With B2GP-PLYP-D3(BJ)//ωB97X-D3(BJ), we obtain for the gas-phase ion-pair formation e⁻ + GeH3(SMe) → GeH2(SMe)⁺ + H⁻ + e⁻ (remark: not checked against measurements) a 0 K thermochemical limit for the reaction of 9.80 eV.